Calculated properties

According to a mean-field microkinetic model on RPBE//rev-vdW-DF2 (worse than guessing on published processes), the Ru(dmbd)(CO)3/N2H4 thermal ALD process for Ru on Ru(10-11) (doses: 10 Pa for 2 s then 100 Pa for 10 s, with 5 s purges, dmbd: 2,3-dimethylbutadiene) (remark: this model missed its lab check; the precursor already loosens a ligand as it lands; the model has no sink for the precursor's carbon, so any that stays limits growth; no growth of Ru, with solid C favoured; that may be false, as this functional puts deposition too far uphill) has a net per-cycle Ru growth at 100 °C of 0.00 atoms/nm² and a net per-cycle Ru growth at 200 °C of 0.00 atoms/nm².